Computed values

- Ca2PdGa10 [#139]: r2SCAN average QTAIM charge of Ca 1.40 e, average QTAIM charge of Pd -0.96 e, average QTAIM charge of Ga -0.18 e
- Zr4Bi2Sb [#122]: r2SCAN average QTAIM charge of Zr 1.11 e, average QTAIM charge of Bi -1.43 e, average QTAIM charge of Sb -1.59 e
- Ca2ZnHfS5 [Cmc21]: r2SCAN average QTAIM charge of Ca 1.55 e, average QTAIM charge of Zn 0.93 e, average QTAIM charge of Hf 2.27 e, average QTAIM charge of S -1.26 e
- Ce2H2IBr3 [#156]: r2SCAN+rVV10 average QTAIM charge of Ce 1.86 e, average QTAIM charge of H -0.60 e, average QTAIM charge of I -0.57 e, average QTAIM charge of Br -0.65 e
- AlSiAsSe [#156]: r2SCAN+rVV10 average QTAIM charge of Al 2.10 e, average QTAIM charge of Si 0.24 e, average QTAIM charge of As -0.84 e, average QTAIM charge of Se -1.50 e
- C8H8FNO [#9]: r2SCAN+rVV10 average QTAIM charge of C 0.29 e, average QTAIM charge of H 0.13 e, average QTAIM charge of O -1.28 e, average QTAIM charge of N -1.36 e, average QTAIM charge of F -0.70 e
- SrNi4B [#191]: r2SCAN average QTAIM charge of Sr 1.28 e, average QTAIM charge of Ni -0.24 e, average QTAIM charge of B -0.32 e
- K3TaPo3Se [#160]: r2SCAN+rVV10 average QTAIM charge of K 0.80 e, average QTAIM charge of Ta 1.45 e, average QTAIM charge of Po -0.94 e, average QTAIM charge of Se -1.01 e